First-principles data

When tetragonal Mg2SnSiN4 (I-4) (+2% strain applied along the [001] axis) is calculated with DFT (PBEsol) (remark: without LO-TO splitting), the top zone-centre optical mode is 764 cm^-1.
We ran MACE-MPA-0 (machine-learned potential) on rhombohedral HgCoS2 (R-3m) (remark: doubtful: it relaxed to a cell whose proportions differ from the given one's by over 8%) and found that its minimum optical phonon frequency ω_min at the Γ point (imaginary modes negative) is 19.26 cm^-1.
We ran hybrid DFT (HSE06) on orthorhombic ScGeTe4 (Cmc21) (under 1.5 GPa pressure) and found that its calculated band-gap energy is 0.00 eV.
We ran DFT (LDA) on KLa2MnO5 (Immm) (spins 120° spiral) and found that its calculated band-gap energy is 0.00 eV.
We ran DFT (r2SCAN) on In3Y3RhCuZn (P-62c) and found that its DOS within ~0.4 eV of EF is 0.548 states/eV per atom.
We ran SOGGA on rhombohedral PtNi3S6 (R-3) (R-3 site ordering, fraction of unlike pairs = 12%) (remark: doubtful: it includes the strain energy of another functional's geometry) and found that its heat of formation is -0.36 eV/atom.
When rhombohedral Si7Ge2Sn5 (R3m) (under 4 GPa pressure) is calculated with DFT (r2SCAN), the unit-cell parameter a is 4.086 Å, the unit-cell edge length c is 70.16 Å, the density ρ is 4.593 g/cm³, the mean distance to the closest neighbouring atom is 2.438 Å, the shortest Si–neighbor distance in the first coordination shell is 2.310 Å and the distance from silicon to the furthest atom in its first coordination sphere is 2.550 Å.
We ran CHGNet 0.3.0 (machine-learned potential) on Sr2PtCu (P63/mmc) (+1.5% biaxial strain in the (0001) plane) and found that its total energy per atom referenced to zero strain is 3.161 meV/atom and its mean in-plane stress σ∥ (positive = tensile) is 1.026 GPa.